Simulation summary

Na3Cr(AsO4)(CO3) [P2_1/m] was studied in r²SCAN+U, where its first-neighbor distance r(C–O) equals 1.28 Å, its first-neighbor distance r(As–O) equals 1.67 Å, its first-neighbor distance r(Cr–O) equals 2.05 Å and its first-neighbor distance r(Na–O) equals 2.26 Å.
Within r2SCAN meta-GGA, V2IrPt8 [C2/m] is found to have a formation energy per atom of -0.33 eV per atom.
SrCoRuP2 [I-4m2] was studied in r2SCAN meta-GGA, where its Bader volume averaged over Sr sites equals 18.4 Å^3, its Bader volume averaged over Co sites equals 12.0 Å^3, its Bader volume averaged over Ru sites equals 16.7 Å^3 and its Bader volume averaged over P sites equals 20.2 Å^3.
RuIrF6 [P312] was studied in HSE06 hybrid DFT, where its calculated energy gap equals 2.42 eV.